Simulation summary

- Mg3Au4In7 [C2/m]: r2SCAN g(E_F) 0.34 per eV per atom
- Ba4Pt2Ga3 [C2/m, #12]: r2SCAN CIELAB lightness L* 77, CIE 1976 a* coordinate -2, CIE 1976 b* coordinate 10, CIE 1976 a,b chroma 10